DFT results

Calculations on the recoil ejection of Al from the surface of fluorinated α-Al$_{2}$O$_{3}$(0001) (5.1 terminal + 5.1 bridging F nm⁻²) (Al given 24.94 eV along the outward surface normal, 5 Al-O and 1 Al-F bonds to the rest of the surface, Δz = 3.24 Å below the highest atom, 1.37 nm² cell, 0 K, single run) with r2SCAN molecular dynamics yield a rise of the Al (at 33.89 fs) of 3.57 Å, a rise of the Al (at 39.78 fs) of 4.01 Å, a rise of the Al (at 47.28 fs) of 4.54 Å, a rise of the Al (at 55.07 fs) of 5.07 Å, a rise of the Al (at 61.79 fs) of 5.51 Å and a rise of the Al (at 70.11 fs) of 6.04 Å.